* V3FeMn2Ge2N2 (Fmm2, No. 42): SevenNet-0 (machine-learned potential) (remark: doubtful) E_mix (ref. Fe2MnGeN and V2MnGeN, both I4/mcm) 1.152 meV per atom